{"formula": "rock-salt InN", "sg": "Fm-3m", "case": "(110) surface, 4.9 Å film", "xc": "DFT (PBEsol)", "work function [eV]": 4.68}